First-principles data

AgCuAl in C2/m, monoclinic, (001)-plane biaxial strain: +3%, cell clamped out of plane | r²SCAN+rVV10 | density of states within about 0.2 eV of the Fermi energy 0.238 states/eV per atom